First-principles data

## Lu6HgSnO12 in R3
hybrid DFT (HSE06) results
volume: 13.5 Å³/atom

## Ba$_{4}$CoFeN$_{4}$ in P4/mmm, tetragonal
DFT (r2SCAN) results
volume: 21.9 Å³/atom